Computed values

Pr2O2S(0001) [P-3m1] on a CaO(100) [Fm-3m] substrate
functional: r2SCAN+rVV10 with HSE06 band edges
remark: 4f levels left out
valence band lineup (film measured from the substrate): 0.356 eV
conduction band lineup (film measured from the substrate): -1.08 eV

Cmcm TaB(010) on Ccce AuSn4(010)
functional: r2SCAN+rVV10
W_sep: 3.19 J/m^2
minimum distance across the interface d_min: 2.70 Å
contact potential difference Φ(film) − Φ(substrate): -0.175 eV